First-principles data

Crystal	Symmetry	Case	Method	Remark	Result
Co3Pt2Ni3	P-4m2	+1.6% biaxial strain parallel to (001)	LDA	-	electronic density of states near the Fermi level (within about 0.2 eV) 1.308 states/eV per atom; spin polarization around the Fermi energy -54.96 %; largest local spin magnetic moment μ_spin 1.665 μ_B; strain energy 4.691 meV per atom
In4As2NSb	Pm	-	LAK	-	electronic density of states near the Fermi level (within about 0.2 eV) 0.080 states/eV per atom
YbPd2Pb2	I4/mmm	at 1.5 GPa	PBEsol	-	electronic density of states near the Fermi level (within about 0.2 eV) 0.436 states/eV per atom
FeCo2Te4	C2/m	at 10 GPa	revPBE	-	electronic density of states near the Fermi level (within about 0.2 eV) 0.649 states/eV per atom; spin polarization around the Fermi energy -1.46 %; largest local spin magnetic moment μ_spin 0.553 μ_B
CuGaAl	F-43m	-	PBE	-	electronic density of states near the Fermi level (within about 0.2 eV) 0.281 states/eV per atom; average vF 11.67 10⁵ m/s; G_VRH 40.37 GPa; Hill-averaged Young's modulus 104.7 GPa; elastic tensor component C11 123.9 GPa; elastic tensor component C12 67.11 GPa
HgZnSeTe	Amm2	-	PBEsol	-	electronic density of states near the Fermi level (within about 0.2 eV) 0.216 states/eV per atom; average vF 8.040 10⁵ m/s
LiIn2	P-3m1	-	PBEsol	doubtful	electronic density of states near the Fermi level (within about 0.2 eV) 0.292 states/eV per atom
Ta2CN	P3m1	-	rev-vdW-DF2	-	electronic density of states near the Fermi level (within about 0.2 eV) 0.571 states/eV per atom; average vF 3.499 10⁵ m/s
MoPtNi	Imm2	+2% uniaxial deformation along [001], cell otherwise fixed	PBE	-	electronic density of states near the Fermi level (within about 0.2 eV) 0.695 states/eV per atom; average vF 4.110 10⁵ m/s
TiNbCu3	I4mm	+1.5% biaxial strain parallel to (001)	PBEsol	-	electronic density of states near the Fermi level (within about 0.2 eV) 0.580 states/eV per atom; spin polarization around the Fermi energy 4.38 %; largest local spin magnetic moment μ_spin 0.156 μ_B; strain energy 2.614 meV per atom; mean in-plane stress (negative in compression) 2.231 GPa
VNbCSi	R3m	-	r²SCAN	-	electronic density of states near the Fermi level (within about 0.2 eV) 0.893 states/eV per atom; average vF 3.560 10⁵ m/s
ThGa2	P6/mmm	+1.5% biaxial strain parallel to (0001)	r²SCAN	-	electronic density of states near the Fermi level (within about 0.2 eV) 0.222 states/eV per atom; strain energy 5.417 meV per atom; mean in-plane stress (negative in compression) 2.623 GPa
Ta2GaAl	Pmmm	-	PBE	-	electronic density of states near the Fermi level (within about 0.2 eV) 0.388 states/eV per atom; average vF 5.758 10⁵ m/s
Ti2PBr	P-6m2	+1% biaxial strain parallel to (0001)	AM05	-	electronic density of states near the Fermi level (within about 0.2 eV) 0.696 states/eV per atom; average vF 2.090 10⁵ m/s
AuInSSe	R3m	-	LDA	-	electronic density of states near the Fermi level (within about 0.2 eV) 0.468 states/eV per atom; average vF 5.736 10⁵ m/s
WP	P63mc	-	r²SCAN	-	electronic density of states near the Fermi level (within about 0.2 eV) 0.621 states/eV per atom; average vF 4.828 10⁵ m/s
LaRu2Ge2	I4/mmm	-	SCAN	-	electronic density of states near the Fermi level (within about 0.2 eV) 0.432 states/eV per atom
Ga2Al2N3As	P3m1	uniaxial strain ∥ [11-20]: +1%	PBE	-	electronic density of states near the Fermi level (within about 0.2 eV) 0.137 states/eV per atom; strain energy 0.828 meV per atom; uniaxial tensile stress (negative in compression) 2.028 GPa
Sc2Ta2Al3	P6/mmm	+1% biaxial strain parallel to (0001)	r²SCAN	-	electronic density of states near the Fermi level (within about 0.2 eV) 0.540 states/eV per atom
Ti2MoWCN	Imm2	+1.5% biaxial strain parallel to (001)	LDA	-	electronic density of states near the Fermi level (within about 0.2 eV) 0.879 states/eV per atom
RuPt	P-6m2	+1.5% biaxial strain parallel to (11-20)	r²SCAN	-	electronic density of states near the Fermi level (within about 0.2 eV) 1.397 states/eV per atom; average vF 3.613 10⁵ m/s; strain energy 9.428 meV per atom; mean in-plane stress (negative in compression) 6.813 GPa
rock-salt ScC	-	-	PW91	-	electronic density of states near the Fermi level (within about 0.2 eV) 0.688 states/eV per atom; average vF 5.766 10⁵ m/s
Ca3In	Fm-3m	ε_biax = +1.5% in the (111) plane, all other strains zero	r²SCAN	-	electronic density of states near the Fermi level (within about 0.2 eV) 0.656 states/eV per atom; average vF 4.396 10⁵ m/s; strain energy 3.186 meV per atom; mean in-plane stress (negative in compression) 0.984 GPa
L12 MnNi3	Pm-3m	-	PBEsol	-	electronic density of states near the Fermi level (within about 0.2 eV) 1.109 states/eV per atom; average vF 2.244 10⁵ m/s; spin polarization around the Fermi energy 11.80 %; G_VRH 109.2 GPa; Hill-averaged Young's modulus 278.4 GPa; elastic tensor component C11 296.5 GPa